r²SCAN run on NiIr3 [Pm-3m], (111) surface finished: surface energy per unit area = 2.23 J m⁻²
r²SCAN run on rhombohedral lithium scandium sulfide (LiScS2) [R-3m, no. 166], (10-17) face finished: surface energy per unit area = 0.52 J m⁻²